crystal & symmetry & system & theory & remark & result \\
\hline
CoNi$_3$ & #123 & (110) face, film thickness 6.9 Å & DFT (PBEsol) & - & mean NN distance 2.386 Å; vertical distance between the film's topmost and bottommost nuclei 5.101 Å; shortest nearest-neighbor distance 2.364 Å \\
BaGaAlSeS3 & Aem2 & - & HSE06 hybrid DFT & doubtful: it includes the strain energy of another functional's geometry & excess enthalpy over a mechanical mixture of P4/nbm BaGaAlS$_4$ and P4/nbm BaGaAlSe$_4$ 4.646 meV atom⁻¹ \\